Calculated properties

We ran rev-vdW-DF2 on an ordered monolayer of the phosphonic acid C10H6F17O3P (R-PO(OH)2 → RPO3* + H2, R = 1H,1H,2H,2H-perfluorodecyl) on pristine Cu(100) (surface density 2.63 molecules per nm², 1 in each cell) and found that its number of gauche defects in the tails is 0 per cell, its ⟨N_bonds⟩ (molecule–surface) is 4 per molecule and its mean d(O_mol–Cu_surf) is 1.98 Å.
When an ordered monolayer of the sulfonic acid C18H38O3S (R-SO3H → RSO3* + H*, R = octadecyl, H* on a surface anion) on (001) face of bare monoclinic HfO2 (surface density 3.79 molecules per nm², 1 in each cell) is calculated with rev-vdW-DF2, the number of gauche defects in the tails is 0 per cell, the ⟨N_bonds⟩ (molecule–surface) is 3 per molecule and the mean d(O_mol–Hf_surf) is 2.36 Å.
We ran rev-vdW-DF2 on an ordered monolayer of the sulfonic acid C12H26O3S (R-SO3H → RSO3* + ½ H2, R = dodecyl) on pristine W(110) (surface density 4.04 molecules per nm², 2 in each cell) and found that its number of gauche defects in the tails is 0 per cell, its ⟨N_bonds⟩ (molecule–surface) is 3 per molecule and its mean d(O_mol–W_surf) is 2.25 Å.
We ran rev-vdW-DF2 on an ordered monolayer of the aminosilane C16H34F3NSi (O-H* + R-SiMe2(NMe2) → O-SiMe2R* + HNMe2, R = 12,12,12-trifluorododecyl) on OH-terminated α-quartz SiO2(0001) with 9.7 geminal OH groups per nm² (surface density 2.44 molecules per nm², 2 in each cell) and found that its number of gauche defects in the tails is 0 per cell, its ⟨N_bonds⟩ (molecule–surface) is 1 per molecule and its mean d(Si_mol–O_surf) is 1.69 Å.
When an ordered monolayer of the thiol C11H24OS (R-SH → RS* + ½ H2, R = 11-hydroxyundecyl) on clean TiN(100) surface (surface density 3.2 molecules per nm², 2 in each cell) is calculated with rev-vdW-DF2, the number of gauche defects in the tails is 0 per cell, the ⟨N_bonds⟩ (molecule–surface) is 2 per molecule and the mean d(S_mol–Ti_surf) is 2.64 Å.
We ran rev-vdW-DF2 on an ordered monolayer of the phosphonic acid C10H6F17O3P (R-PO(OH)2 → RPO3H* + H*, R = 1H,1H,2H,2H-perfluorodecyl, H* on a surface anion) on bare monoclinic ZrO2(-111) (2.25 molecules per nm², 1 per cell) (remark: protons moved, so the layer isn't quite the equation's product) and found that its number of gauche defects in the tails is 0 per cell, its ⟨N_bonds⟩ (molecule–surface) is 3 per molecule and its mean d(O_mol–Zr_surf) is 2.19 Å.
When an ordered monolayer of the carboxylic acid C5H10O2 (R-COOH → RCOO* + ½ H2, R = butyl) on pristine Ta(110) (surface density 5.21 molecules per nm², 2 in each cell) is calculated with rev-vdW-DF2 (remark: a carboxylate has bent over, and binds through its carbon too), the number of gauche defects in the tails is 0 per cell, the ⟨N_bonds⟩ (molecule–surface) is 5.5 per molecule, the mean d(O_mol–Ta_surf) is 2.21 Å and the mean d(C_mol–Ta_surf) is 2.51 Å.
We ran rev-vdW-DF2 on an ordered monolayer of the alcohol C8H18O (R-OH → RO* + ½ H2, R = octyl) on bare Ru(0001) (4.54 molecules per nm², 2 per cell) and found that its number of gauche defects in the tails is 0 per cell, its ⟨N_bonds⟩ (molecule–surface) is 2.5 per molecule and its mean d(O_mol–Ru_surf) is 2.17 Å.
We ran rev-vdW-DF2 on an ordered monolayer of the sulfonic acid C18H38O3S (R-SO3H → RSO3* + H*, R = octadecyl, H* on a surface anion) on clean (0001) facet of α-phase Al2O3 (surface density 3.41 molecules per nm², 2 in each cell) and found that its number of gauche defects in the tails is 0 per cell, its ⟨N_bonds⟩ (molecule–surface) is 1.5 per molecule and its mean d(O_mol–Al_surf) is 1.84 Å.
When an ordered monolayer of the alkene C10H20 (Si-H* + R-CH=CH2 → Si-CH2CH2R*, R = octyl) on Si(111) surface whose outermost atoms are each bonded to one terminal H (surface density 3.13 molecules per nm², 2 in each cell) is calculated with rev-vdW-DF2, the number of gauche defects in the tails is 0 per cell, the ⟨N_bonds⟩ (molecule–surface) is 1 per molecule and the mean d(C_mol–Si_surf) is 1.92 Å.
We ran rev-vdW-DF2 on an ordered monolayer of the carboxylic acid C13H26O2 (R-COOH → RCOO* + H*, R = dodecyl, H* on a surface anion) on (001) face of bare monoclinic WO3 (surface density 3.69 molecules per nm², 2 in each cell) (remark: protons moved, so the layer isn't quite the equation's product) and found that its number of gauche defects in the tails is 0 per cell, its ⟨N_bonds⟩ (molecule–surface) is 1 per molecule and its mean d(O_mol–W_surf) is 2.23 Å.
We ran rev-vdW-DF2 on an ordered monolayer of the amine C12H27N (R-NH2 → RNH2*, R = dodecyl) on clean Cu2O(111) surface (surface density 3.23 molecules per nm², 1 in each cell) (remark: a non-stoichiometric surface may be more stable; includes a rearrangement of the surface) and found that its number of gauche defects in the tails is 0 per cell, its ⟨N_bonds⟩ (molecule–surface) is 1 per molecule and its adsorbate nitrogen to surface copper bond length is 1.94 Å.
We ran rev-vdW-DF2 on an ordered monolayer of the thiol C12H26S (R-SH → RS* + ½ H2, R = dodecyl) on pristine Au(111) (surface density 5.49 molecules per nm², 2 in each cell) (remark: without the metal adatoms that real thiolates bind; without the herringbone reconstruction) and found that its number of gauche defects in the tails is 0 per cell, its ⟨N_bonds⟩ (molecule–surface) is 1.5 per molecule and its mean d(S_mol–Au_surf) is 2.45 Å.
When an ordered monolayer of the phosphonic acid C10H6F17O3P (R-PO(OH)2 → RPO3* + H2, R = 1H,1H,2H,2H-perfluorodecyl) on pristine Mo(110) (surface density 2.86 molecules per nm², 1 in each cell) is calculated with rev-vdW-DF2, the number of gauche defects in the tails is 0 per cell, the ⟨N_bonds⟩ (molecule–surface) is 5 per molecule and the mean d(O_mol–Mo_surf) is 2.25 Å.
We ran rev-vdW-DF2 on an ordered monolayer of the thiol C11H24S (R-SH → RS* + H*, R = undecyl, H* on a surface anion) on clean (101) facet of anatase-phase TiO2 (surface density 3.45 molecules per nm², 2 in each cell) (remark: protons moved, so the layer isn't quite the equation's product) and found that its number of gauche defects in the tails is 0 per cell, its ⟨N_bonds⟩ (molecule–surface) is 1 per molecule and its mean d(S_mol–Ti_surf) is 2.58 Å.
When an ordered monolayer of the thiol C12H26S (R-SH → RS* + ½ H2, R = dodecyl) on bare Pt(111) (5 molecules per nm², 1 per cell) is calculated with rev-vdW-DF2, the number of gauche defects in the tails is 0 per cell, the ⟨N_bonds⟩ (molecule–surface) is 2 per molecule and the mean d(S_mol–Pt_surf) is 2.33 Å.